{"compound": "amorphous InGaZnO₄ cooled from the melt at 270 K/ps", "system": "O atom (bonded to 1 In, 1 Ga and 1 Zn; to 1 In, 1 Ga and 2 Zn without the defect; 3.47 Å from the defect) at an O vacancy holding one H (charge +1; as H on metal; the missing O was bonded to 1 In and 2 Zn; nearest metals Zn at 1.8 Å, In at 2.2 Å, Zn at 2.3 Å, In at 2.8 Å and Ga at 3.1 Å)", "method": "DFT-r2SCAN", "remark": "not checked against measurements; a learned potential made the glass; includes a lasting rearrangement of the glass; without the cell's charged background, about 0.2 eV higher per unit of positive charge; with the core hole its sign may differ", "initial-state O 1s binding-energy shift (relative to its element's mean in the defect-free film) [eV]": -0.03, "initial-state O 1s binding-energy shift (relative to the same atom without the defect) [eV]": 0.03}
{"compound": "amorphous In-Ga-Zn oxide (In:Ga:Zn = 1:2:1)", "system": "O atom (bonded to 2 In and 1 Ga; 3.21 Å from the defect) at an O vacancy holding one H (charge +1; as H on metal; the missing O was bonded to 1 In, 2 Ga and 1 Zn; nearest metals Ga at 1.8 Å, In at 2.0 Å, Ga at 2.5 Å, Zn at 2.6 Å and Ga at 3.7 Å)", "method": "DFT-r2SCAN", "remark": "not checked against measurements; a learned potential made the glass; without the cell's charged background, about 0.2 eV higher per unit of positive charge; with the core hole its sign may differ", "initial-state O 1s binding-energy shift (relative to its element's mean in the defect-free film) [eV]": -0.23, "initial-state O 1s binding-energy shift (relative to the same atom without the defect) [eV]": 0.14}
{"compound": "amorphous oxide of Ga and Zn in the atomic ratio 5:1", "system": "O atom (bonded to 3 Ga; 2.73 Å from the defect) at interstitial H (charge +1; as a hydroxyl; nearest metals Ga at 2.3 Å, Ga at 2.4 Å, Ga at 2.5 Å, Ga at 2.5 Å and Ga at 3.1 Å)", "method": "DFT-r2SCAN", "remark": "not checked against measurements; a learned potential made the glass; without the cell's charged background, about 0.2 eV higher per unit of positive charge; with the core hole its sign may differ", "initial-state O 1s binding-energy shift (relative to its element's mean in the defect-free film) [eV]": 0.61, "initial-state O 1s binding-energy shift (relative to the same atom without the defect) [eV]": 0.52}
{"compound": "amorphous In-Ga-Zn oxide (In:Ga:Zn = 1:1:2)", "system": "O atom (bonded to 1 Ga and 2 Zn; to 1 In, 1 Ga and 2 Zn without the defect; 2.88 Å from the defect) at an O vacancy holding one H (charge -1; as H on metal; the missing O was bonded to 2 In and 2 Zn; nearest metals In at 1.7 Å, Zn at 1.9 Å, Zn at 2.0 Å, Zn at 2.6 Å and Zn at 3.3 Å)", "method": "DFT-r2SCAN", "remark": "not checked against measurements; a learned potential made the glass; it may ionize in a larger cell; metals trap two of the electrons, and in HSE06 such forms are almost never as stable as charge +1; includes a lasting rearrangement of the glass; without the cell's charged background, about 0.2 eV higher per unit of positive charge; with the core hole its sign may differ", "initial-state O 1s binding-energy shift (relative to its element's mean in the defect-free film) [eV]": -0.12, "initial-state O 1s binding-energy shift (relative to the same atom without the defect) [eV]": -0.35}
{"compound": "amorphous form of In₂O₃", "system": "O atom (bonded to 3 In; 3.92 Å from the defect) at interstitial H (charge -1; as a hydroxyl; nearest metals In at 2.6 Å, In at 2.6 Å, In at 2.8 Å, In at 2.9 Å and In at 3.0 Å)", "method": "DFT-r2SCAN", "remark": "not checked against measurements; a learned potential made the glass; it may ionize in a larger cell; metals trap two of the electrons, and in HSE06 such forms are almost never as stable as charge +1; includes a lasting rearrangement of the glass; without the cell's charged background, about 0.2 eV higher per unit of positive charge; with the core hole its sign may differ", "initial-state O 1s binding-energy shift (relative to its element's mean in the defect-free film) [eV]": -0.38, "initial-state O 1s binding-energy shift (relative to the same atom without the defect) [eV]": 0.22}
{"compound": "amorphous form of Ga₂O₃", "system": "O atom (bonded to 3 Ga; 2.41 Å from the defect) at interstitial H (charge -1; as H on metal; nearest metals Ga at 1.5 Å, Ga at 2.3 Å, Ga at 3.0 Å, Ga at 3.4 Å and Ga at 3.5 Å)", "method": "DFT-r2SCAN", "remark": "not checked against measurements; a learned potential made the glass; usually not the lowest form at this charge; includes a lasting rearrangement of the glass; without the cell's charged background, about 0.2 eV higher per unit of positive charge; with the core hole its sign may differ", "initial-state O 1s binding-energy shift (relative to its element's mean in the defect-free film) [eV]": -0.34, "initial-state O 1s binding-energy shift (relative to the same atom without the defect) [eV]": -0.43}
{"compound": "amorphous In-Ga-Zn oxide (In:Ga:Zn = 1:3:2)", "system": "O atom (bonded to 1 In and 2 Ga; 3.92 Å from the defect) at interstitial H (charge +1; as a hydroxyl; nearest metals Zn at 2.2 Å, Zn at 2.4 Å, Ga at 2.4 Å, Zn at 2.5 Å and Zn at 2.5 Å)", "method": "DFT-r2SCAN", "remark": "not checked against measurements; a learned potential made the glass; without the cell's charged background, about 0.2 eV higher per unit of positive charge; with the core hole its sign may differ", "initial-state O 1s binding-energy shift (relative to its element's mean in the defect-free film) [eV]": -0.01, "initial-state O 1s binding-energy shift (relative to the same atom without the defect) [eV]": -0.03}
{"compound": "amorphous oxide of In and Zn in the atomic ratio 1:5", "system": "O atom (neighbours Zn at 1.88 Å (which has 4 O), Zn at 1.93 Å (4 O), In at 2.07 Å (5 O); 3.32 Å from the defect) at an O vacancy (charge 0; the missing O was bonded to 3 In; nearest metals In at 1.8 Å, In at 1.9 Å, In at 2.3 Å, Zn at 3.1 Å and Zn at 3.2 Å)", "method": "DFT-r2SCAN", "remark": "not checked against measurements; a learned potential made the glass; with the core hole its sign may differ", "initial-state O 1s binding-energy shift (relative to its element's mean in the defect-free film) [eV]": -0.40, "initial-state O 1s binding-energy shift (relative to the same atom without the defect) [eV]": 0.17}
{"compound": "amorphous In-Ga-Zn oxide (In:Ga:Zn = 5:1:3)", "system": "O atom (bonded to 3 In; 3.94 Å from the defect) at an O vacancy holding two H (charge 0; as two H on metals; the missing O was bonded to 2 In and 1 Zn; nearest metals In at 2.1 Å, In at 2.1 Å, Zn at 2.2 Å, In at 3.2 Å and Zn at 3.2 Å)", "method": "DFT-r2SCAN", "remark": "not checked against measurements; a learned potential made the glass; with the core hole its sign may differ", "initial-state O 1s binding-energy shift (relative to its element's mean in the defect-free film) [eV]": -0.01, "initial-state O 1s binding-energy shift (relative to the same atom without the defect) [eV]": -0.01}
{"compound": "amorphous oxide of In and Zn in the atomic ratio 1:3", "system": "O atom (bonded to 2 In and 2 Zn; 3.42 Å from the defect) at an O vacancy holding one H (charge -1; as H on metal; the missing O was bonded to 1 In and 3 Zn; nearest metals Zn at 1.5 Å, Zn at 2.0 Å, Zn at 2.1 Å, In at 2.1 Å and In at 3.5 Å)", "method": "DFT-r2SCAN", "remark": "not checked against measurements; a learned potential made the glass; it may ionize in a larger cell; metals trap two of the electrons, and in HSE06 such forms are almost never as stable as charge +1; without the cell's charged background, about 0.2 eV higher per unit of positive charge; with the core hole its sign may differ", "initial-state O 1s binding-energy shift (relative to its element's mean in the defect-free film) [eV]": 0.21, "initial-state O 1s binding-energy shift (relative to the same atom without the defect) [eV]": -0.11}
{"compound": "a-In–Ga–Zn–O with cation ratio In:Ga:Zn = 3:1:1", "system": "O atom (bonded to 3 In and 1 Zn; 3.24 Å from the defect) at an O vacancy holding one H (charge +1; as H on metal; the missing O was bonded to 1 In and 3 Zn; nearest metals Zn at 2.0 Å, Zn at 2.1 Å, Zn at 2.4 Å, In at 2.5 Å and In at 3.0 Å)", "method": "DFT-r2SCAN", "remark": "not checked against measurements; a learned potential made the glass; without the cell's charged background, about 0.2 eV higher per unit of positive charge; with the core hole its sign may differ", "initial-state O 1s binding-energy shift (relative to its element's mean in the defect-free film) [eV]": 0.27, "initial-state O 1s binding-energy shift (relative to the same atom without the defect) [eV]": 0.14}
{"compound": "amorphous oxide of In and Ga in the atomic ratio 1:1", "system": "O atom (bonded to 3 In and 1 Ga; 3.61 Å from the defect) at interstitial H (charge -1; as H on metal; nearest metals Ga at 1.6 Å, In at 1.8 Å, Ga at 3.3 Å, In at 3.3 Å and In at 3.5 Å)", "method": "DFT-r2SCAN", "remark": "not checked against measurements; a learned potential made the glass; usually not the lowest form at this charge; includes a lasting rearrangement of the glass; without the cell's charged background, about 0.2 eV higher per unit of positive charge; with the core hole its sign may differ", "initial-state O 1s binding-energy shift (relative to its element's mean in the defect-free film) [eV]": -0.17, "initial-state O 1s binding-energy shift (relative to the same atom without the defect) [eV]": 0.00}
{"compound": "a-In–Ga–Zn–O with cation ratio In:Ga:Zn = 3:1:2", "system": "O atom (bonded to 2 In, 1 Ga and 1 Zn; 3.89 Å from the defect) at interstitial H (charge -1; as H on metal; nearest metals Zn at 1.6 Å, In at 2.1 Å, Zn at 2.6 Å, Zn at 2.7 Å and Zn at 3.1 Å)", "method": "DFT-r2SCAN", "remark": "not checked against measurements; a learned potential made the glass; usually not the lowest form at this charge; without the cell's charged background, about 0.2 eV higher per unit of positive charge; with the core hole its sign may differ", "initial-state O 1s binding-energy shift (relative to its element's mean in the defect-free film) [eV]": -0.01, "initial-state O 1s binding-energy shift (relative to the same atom without the defect) [eV]": -0.07}
{"compound": "a-In–Ga–Zn–O with cation ratio In:Ga:Zn = 1:3:6", "system": "O atom (bonded to 1 Ga and 2 Zn; to 2 Ga and 2 Zn without the defect; 3.97 Å from the defect) at an O vacancy (charge +2; the missing O was bonded to 1 Ga and 3 Zn; nearest metals Zn at 2.1 Å, Zn at 2.4 Å, Ga at 2.5 Å, Ga at 2.9 Å and Zn at 3.2 Å)", "method": "DFT-r2SCAN", "remark": "not checked against measurements; a learned potential made the glass; the structure isn't a minimum in HSE06; includes a lasting rearrangement of the glass; without the cell's charged background, about 0.2 eV higher per unit of positive charge; with the core hole its sign may differ", "initial-state O 1s binding-energy shift (relative to its element's mean in the defect-free film) [eV]": 0.07, "initial-state O 1s binding-energy shift (relative to the same atom without the defect) [eV]": -0.10}
{"compound": "a-In–Ga–Zn–O with cation ratio In:Ga:Zn = 4:2:3", "system": "O atom (bonded to 1 In, 2 Ga and 1 Zn; 3.55 Å from the defect) at interstitial H (charge -1; as H on metal; nearest metals In at 1.8 Å, In at 2.0 Å, Ga at 2.8 Å, Zn at 3.3 Å and Zn at 3.4 Å)", "method": "DFT-r2SCAN", "remark": "not checked against measurements; a learned potential made the glass; usually not the lowest form at this charge; includes a lasting rearrangement of the glass; without the cell's charged background, about 0.2 eV higher per unit of positive charge; with the core hole its sign may differ", "initial-state O 1s binding-energy shift (relative to its element's mean in the defect-free film) [eV]": 0.80, "initial-state O 1s binding-energy shift (relative to the same atom without the defect) [eV]": 0.02}
{"compound": "a-In–Ga–Zn–O with cation ratio In:Ga:Zn = 1:1:4", "system": "O atom (bonded to 4 Zn; 3.93 Å from the defect) at an O vacancy holding two H (charge +2; as one H on metal and a hydroxyl; the missing O was bonded to 1 In and 3 Zn; nearest metals Zn at 1.9 Å, Zn at 2.0 Å, Zn at 2.4 Å, In at 2.6 Å and Ga at 3.1 Å)", "method": "DFT-r2SCAN", "remark": "not checked against measurements; a learned potential made the glass; without the cell's charged background, about 0.2 eV higher per unit of positive charge; with the core hole its sign may differ", "initial-state O 1s binding-energy shift (relative to its element's mean in the defect-free film) [eV]": -0.11, "initial-state O 1s binding-energy shift (relative to the same atom without the defect) [eV]": 0.45}
{"compound": "amorphous In-Ga-Zn oxide (In:Ga:Zn = 4:1:1)", "system": "O atom (bonded to 3 In and 1 Zn; 3.05 Å from the defect) at an O vacancy (charge +2; the missing O was bonded to 4 In; nearest metals In at 2.3 Å, In at 2.3 Å, In at 2.5 Å, In at 2.6 Å and Ga at 3.7 Å)", "method": "DFT-r2SCAN", "remark": "not checked against measurements; a learned potential made the glass; without the cell's charged background, about 0.2 eV higher per unit of positive charge; with the core hole its sign may differ", "initial-state O 1s binding-energy shift (relative to its element's mean in the defect-free film) [eV]": 0.27, "initial-state O 1s binding-energy shift (relative to the same atom without the defect) [eV]": 0.33}
{"compound": "a-In–Ga–Zn–O with cation ratio In:Ga:Zn = 5:1:6", "system": "O atom (bonded to 2 In and 1 Zn; 3.16 Å from the defect) at an O vacancy holding one H (charge -1; as H on metal; the missing O was bonded to 1 In, 1 Ga and 2 Zn; nearest metals Zn at 2.0 Å, In at 2.1 Å, Zn at 2.3 Å, Ga at 2.4 Å and Zn at 2.9 Å)", "method": "DFT-r2SCAN", "remark": "not checked against measurements; a learned potential made the glass; it may ionize in a larger cell; metals trap two of the electrons, and in HSE06 such forms are almost never as stable as charge +1; without the cell's charged background, about 0.2 eV higher per unit of positive charge; with the core hole its sign may differ", "initial-state O 1s binding-energy shift (relative to its element's mean in the defect-free film) [eV]": 0.10, "initial-state O 1s binding-energy shift (relative to the same atom without the defect) [eV]": 0.26}
{"compound": "amorphous oxide of Ga and Zn in the atomic ratio 1:2", "system": "O atom (bonded to 1 Ga and 2 Zn; to 1 Ga and 3 Zn without the defect; 3.17 Å from the defect) at an O vacancy holding two H (charge 0; as two H on metals; the missing O was bonded to 1 Ga and 3 Zn; nearest metals Zn at 1.6 Å, Ga at 1.9 Å, Zn at 1.9 Å, Zn at 3.0 Å and Zn at 3.2 Å)", "method": "DFT-r2SCAN", "remark": "not checked against measurements; a learned potential made the glass; with the core hole its sign may differ", "initial-state O 1s binding-energy shift (relative to its element's mean in the defect-free film) [eV]": -0.26, "initial-state O 1s binding-energy shift (relative to the same atom without the defect) [eV]": 0.00}
{"compound": "amorphous oxide of In and Ga in the atomic ratio 1:5", "system": "O atom (bonded to 1 In and 2 Ga; 3.47 Å from the defect) at interstitial H (charge -1; as H on metal; nearest metals Ga at 1.7 Å, Ga at 1.8 Å, Ga at 2.3 Å, Ga at 2.8 Å and In at 3.3 Å)", "method": "DFT-r2SCAN", "remark": "not checked against measurements; a learned potential made the glass; usually not the lowest form at this charge; without the cell's charged background, about 0.2 eV higher per unit of positive charge; with the core hole its sign may differ", "initial-state O 1s binding-energy shift (relative to its element's mean in the defect-free film) [eV]": -0.68, "initial-state O 1s binding-energy shift (relative to the same atom without the defect) [eV]": 0.04}
{"compound": "amorphous In-Ga-Zn oxide (In:Ga:Zn = 2:3:1)", "system": "O atom (bonded to 1 In and 2 Ga; 3.27 Å from the defect) at an O vacancy (charge +2; the missing O was bonded to 1 In and 2 Ga; nearest metals In at 2.1 Å, Ga at 2.3 Å, Ga at 2.5 Å, Ga at 2.6 Å and Ga at 3.5 Å)", "method": "DFT-r2SCAN", "remark": "not checked against measurements; a learned potential made the glass; without the cell's charged background, about 0.2 eV higher per unit of positive charge; with the core hole its sign may differ", "initial-state O 1s binding-energy shift (relative to its element's mean in the defect-free film) [eV]": 0.09, "initial-state O 1s binding-energy shift (relative to the same atom without the defect) [eV]": 0.02}
{"compound": "a-In–Ga–Zn–O with cation ratio In:Ga:Zn = 2:1:1", "system": "O atom (bonded to 2 In and 1 Zn; to 2 In, 1 Ga and 1 Zn without the defect; 2.89 Å from the defect) at interstitial H (charge -1; as H on metal; nearest metals Zn at 1.6 Å, In at 2.1 Å, Ga at 2.7 Å, Zn at 2.8 Å and In at 3.2 Å)", "method": "DFT-r2SCAN", "remark": "not checked against measurements; a learned potential made the glass; usually not the lowest form at this charge; without the cell's charged background, about 0.2 eV higher per unit of positive charge; with the core hole its sign may differ", "initial-state O 1s binding-energy shift (relative to its element's mean in the defect-free film) [eV]": -0.28, "initial-state O 1s binding-energy shift (relative to the same atom without the defect) [eV]": -0.12}
{"compound": "amorphous oxide of In and Zn in the atomic ratio 1:2", "system": "O atom (bonded to 2 In and 1 Zn; 3.66 Å from the defect) at an O vacancy holding two H (charge 0; as two H on metals; the missing O was bonded to 4 In; nearest metals In at 2.3 Å, In at 2.6 Å, In at 2.6 Å, In at 2.8 Å and Zn at 3.0 Å)", "method": "DFT-r2SCAN", "remark": "not checked against measurements; a learned potential made the glass; with the core hole its sign may differ", "initial-state O 1s binding-energy shift (relative to its element's mean in the defect-free film) [eV]": -0.50, "initial-state O 1s binding-energy shift (relative to the same atom without the defect) [eV]": -0.04}
{"compound": "amorphous In-Ga-Zn oxide (In:Ga:Zn = 2:1:2)", "system": "O atom (bonded to 1 Ga and 3 Zn; 3.67 Å from the defect) at interstitial H (charge +1; as a hydroxyl; nearest metals Zn at 2.5 Å, Zn at 2.5 Å, Zn at 2.5 Å, In at 2.6 Å and In at 2.7 Å)", "method": "DFT-r2SCAN", "remark": "not checked against measurements; a learned potential made the glass; the structure isn't a minimum in HSE06; without the cell's charged background, about 0.2 eV higher per unit of positive charge; with the core hole its sign may differ", "initial-state O 1s binding-energy shift (relative to its element's mean in the defect-free film) [eV]": 0.45, "initial-state O 1s binding-energy shift (relative to the same atom without the defect) [eV]": -0.15}